DFT results

a-In-Ga-O (cation ratio In:Ga = 2:1), O atom (bonded to 1 In and 2 Ga; 3.38 Å from the defect) at an O vacancy holding two H (charge +2; as one H on metal and a hydroxyl; the missing O was bonded to 2 In and 1 Ga; nearest metals Ga at 1.9 Å, In at 2.2 Å, In at 2.2 Å, In at 3.4 Å and In at 3.7 Å) / HSE06 on r2SCAN geometries (remark: such values missed their lab check; a learned potential made the glass) / ¹⁷O C_Q 4.49 MHz
amorphous In-Ga-Zn-O (In:Ga:Zn = 1:2:1), O atom (bonded to 1 In, 2 Ga and 1 Zn; 2.96 Å from the defect) at an O vacancy with one H 3.3 Å away (charge -1; as H on metal; the missing O was bonded to 2 Ga and 1 Zn; the metals nearest to the vacant site are In at 1.5 Å, Ga at 1.8 Å, Zn at 2.1 Å, In at 3.2 Å and Ga at 3.3 Å) / LAK on r2SCAN geometries (remark: such values missed their lab check; a learned potential made the glass; metals trap two of the electrons, and in HSE06 such forms are almost never as stable as charge +1) / ¹⁷O C_Q 1.45 MHz
amorphous In-Ga-Zn-O (In:Ga:Zn = 2:1:2), O atom (of a hydroxyl; neighbours In at 2.07 Å (which has 6 O), In at 2.17 Å (5 O); H at 0.979 Å; 0.98 Å from the defect) at interstitial H (charge +1; as a hydroxyl; nearest metals In at 2.5 Å, In at 2.5 Å, In at 2.7 Å, Zn at 3.0 Å and In at 3.3 Å) / r2SCAN (remark: such values missed their lab check; a learned potential made the glass) / ¹⁷O C_Q -5.48 MHz / η_Q 0.61
amorphous In-Ga-Zn-O (In:Ga:Zn = 1:4:1), O atom (bonded to 2 In, 1 Ga and 1 Zn; 3.31 Å from the defect) at an O vacancy (charge +2; the missing O was bonded to 2 Ga and 1 Zn; nearest metals Ga at 1.9 Å, Zn at 2.1 Å, Ga at 2.6 Å, Ga at 3.4 Å and Ga at 3.4 Å) / LAK on r2SCAN geometries (remark: such values missed their lab check; a learned potential made the glass; includes a lasting rearrangement of the glass) / ¹⁷O C_Q 4.52 MHz
amorphous In-Ga-Zn oxide (In:Ga:Zn = 3:1:1), O atom (bonded to 3 In and 1 Zn at 1.97 to 2.25 Å), defect-free, quenched sample 5 / r2SCAN with semicore states (remark: such values missed their lab check; a learned potential made the glass) / ¹⁷O C_Q 1.55 MHz
amorphous In-Ga-Zn-O (In:Ga:Zn = 5:1:6), O atom (bonded to 2 In, 1 Ga and 1 Zn; 2.40 Å from the defect) at an O vacancy holding one H (charge -1; as H on metal; the missing O was bonded to 3 In and 1 Ga; nearest metals In at 2.2 Å, In at 2.6 Å, Ga at 2.7 Å, In at 2.8 Å and In at 3.3 Å) / LAK on r2SCAN geometries (remark: such values missed their lab check; a learned potential made the glass; it may ionize in a larger cell; metals trap two of the electrons, and in HSE06 such forms are almost never as stable as charge +1) / ¹⁷O C_Q -3.32 MHz
amorphous In-Ga-Zn-O (In:Ga:Zn = 5:1:3), O atom (bonded to 1 In and 2 Ga; 2.89 Å from the defect) at an O vacancy holding one H (charge -1; as H on metal; the missing O was bonded to 2 In, 1 Ga and 1 Zn; nearest metals Ga at 1.8 Å, In at 2.1 Å, In at 2.2 Å, Zn at 2.2 Å and In at 3.5 Å) / HSE06 on r2SCAN geometries (remark: such values missed their lab check; a learned potential made the glass; it may ionize in a larger cell; metals trap two of the electrons, and in HSE06 such forms are almost never as stable as charge +1) / ¹⁷O C_Q 5.84 MHz
a-In-Ga-O (cation ratio In:Ga = 1:2), O atom (bonded to 3 Ga at 1.82 to 1.92 Å), melt-quench model no. 5, without defects / LAK on r2SCAN geometries (remark: such values missed their lab check; a learned potential made the glass) / ¹⁷O C_Q 4.74 MHz
a-Ga-Zn-O (cation ratio Ga:Zn = 5:1), O atom (bonded to 3 Ga; 2.72 Å from the defect) at interstitial H (charge +1; as a hydroxyl; nearest metals Ga at 2.4 Å, Ga at 2.5 Å, Ga at 2.9 Å, Ga at 3.1 Å and Zn at 3.3 Å) / HSE06 on r2SCAN geometries (remark: such values missed their lab check; a learned potential made the glass) / ¹⁷O C_Q 5.96 MHz
amorphous In-Ga-Zn-O (In:Ga:Zn = 4:2:3), O atom (bonded to 2 In, 1 Ga and 1 Zn; 3.54 Å from the defect) at interstitial H (charge +1; as a hydroxyl; nearest metals In at 2.6 Å, In at 2.7 Å, In at 2.8 Å, In at 2.9 Å and Ga at 3.1 Å) / HSE06 on r2SCAN geometries (remark: such values missed their lab check; a learned potential made the glass) / ¹⁷O C_Q -3.37 MHz
low-density amorphous structure of InGaZnO₄ at 4.75 grams per cubic centimetre, O atom (bonded to 2 In and 2 Zn; 3.66 Å from the defect) at an O vacancy with one H 3.0 Å away (charge -1; as H on metal; the missing O was bonded to 2 In and 1 Zn; the metals nearest to the vacant site are In at 1.4 Å, In at 2.4 Å, Zn at 2.6 Å, Ga at 3.1 Å and In at 3.7 Å) / r2SCAN (remark: such values missed their lab check; a learned potential made the glass; metals trap two of the electrons, and in HSE06 such forms are almost never as stable as charge +1) / ¹⁷O C_Q 2.43 MHz / η_Q 0.41
amorphous In-Ga-Zn-O (In:Ga:Zn = 2:3:1), O atom (bonded to 2 In and 1 Ga; 3.42 Å from the defect) at interstitial H (charge -1; as H on metal; nearest metals Ga at 1.9 Å, In at 1.9 Å, Ga at 3.0 Å, Ga at 3.2 Å and Ga at 3.3 Å) / HSE06 on r2SCAN geometries (remark: such values missed their lab check; a learned potential made the glass; usually not the lowest form at this charge) / ¹⁷O C_Q 2.98 MHz
a-In-Zn-O (cation ratio In:Zn = 2:1), O atom (bonded to 3 In and 1 Zn; 3.33 Å from the defect) at an O vacancy holding one H (charge +1; as H on metal; the missing O was bonded to 3 In; nearest metals In at 2.1 Å, In at 2.2 Å, In at 2.5 Å, Zn at 3.1 Å and Zn at 3.1 Å) / r2SCAN (remark: such values missed their lab check; a learned potential made the glass) / ¹⁷O C_Q 3.15 MHz / η_Q 0.74
amorphous In-Ga-Zn oxide (In:Ga:Zn = 1:1:4), O atom (bonded to 2 In and 2 Zn; 3.22 Å from the defect) at an O vacancy with one H 3.4 Å away (charge -1; as H on metal; the missing O was bonded to 1 Ga and 2 Zn; the metals nearest to the vacant site are Zn at 1.6 Å, Zn at 1.7 Å, Zn at 2.1 Å, Zn at 2.2 Å and Zn at 3.3 Å) / r2SCAN (remark: such values missed their lab check; a learned potential made the glass; it may ionize in a larger cell; metals trap two of the electrons, and in HSE06 such forms are almost never as stable as charge +1; includes a lasting rearrangement of the glass) / ¹⁷O C_Q -3.22 MHz / η_Q 0.16
Ga₂O₃ in the amorphous phase, O atom (of a hydroxyl; neighbours Ga at 1.88 Å (which has 4 O), Ga at 1.88 Å (5 O); H at 1.015 Å; 1.01 Å from the defect) at interstitial H (charge -1; as a hydroxyl; nearest metals Ga at 2.4 Å, Ga at 2.4 Å, Ga at 2.5 Å, Ga at 3.0 Å and Ga at 3.2 Å) / LAK on r2SCAN geometries (remark: such values missed their lab check; a learned potential made the glass; metals trap two of the electrons) / ¹⁷O C_Q 6.78 MHz / η_Q 0.55
a-Ga-Zn-O (cation ratio Ga:Zn = 2:1), O atom (bonded to 2 Ga at 1.79 to 1.82 Å), melt-quench model no. 4, without defects / LAK on r2SCAN geometries (remark: such values missed their lab check; a learned potential made the glass) / ¹⁷O C_Q 5.00 MHz